Computed values

| Compound | Symmetry | Theory | Result |
|---|---|---|---|
| WSb2O6 | P-1 | r²SCAN shifted to the HSE06 gap | refractive index at 589 nm (at 43° from b) 2.31; refractive index at 589 nm (at 39° from a) 2.39; refractive index at 589 nm (at 45° from c) 2.55 |
| K1 Na2 Ni1 O2 | I4/mmm, no. 139 | r²SCAN shifted to the HSE06 gap | refractive index at 589 nm (across c) 1.82; refractive index at 589 nm (along c) 1.88 |
| Br8 H2 Pu1 Tl1 | P1̄, no. 2 | r²SCAN+rVV10 shifted to the HSE06 gap | refractive index at 589 nm (at 58° from b) 1.86; refractive index at 589 nm (at 15° from c) 1.98; refractive index at 589 nm (at 28° from a) 2.11 |
| Sr2AcPaP4 | P2/m | r²SCAN+rVV10 shifted to the HSE06 gap | refractive index at 589 nm (along a) 3.10; refractive index at 589 nm (perpendicular to the ab plane) 3.80; refractive index at 589 nm (along b) 3.60 |
| C₁₄H₁₈Cl₃NO₂S | P2₁, no. 4 | r²SCAN+rVV10 shifted to the HSE06 gap | refractive index at 589 nm (nearly perpendicular to the bc plane) 1.68; refractive index at 589 nm (along b) 1.72; refractive index at 589 nm (at 3° from c) 1.77 |
| C₁₃H₉NO₂ | P2₁, no. 4 | r²SCAN+rVV10 shifted to the HSE06 gap | refractive index at 589 nm (along c) 1.89; refractive index at 589 nm (along b) 1.97; refractive index at 589 nm (perpendicular to the bc plane) 2.37 |
| K2Ag2CaCl6 | C2/m | r²SCAN+rVV10 shifted to the HSE06 gap | refractive index at 589 nm (at 5° from c) 1.70; refractive index at 589 nm (along b) 1.71; refractive index at 589 nm (nearly perpendicular to the bc plane) 1.76 |
| Cs1 P1 S2 Se1 | Immm, no. 71 | r²SCAN+rVV10 shifted to the HSE06 gap | refractive index at 589 nm (along a) 2.28; refractive index at 589 nm (along b) 2.15; refractive index at 589 nm (along c) 2.35 |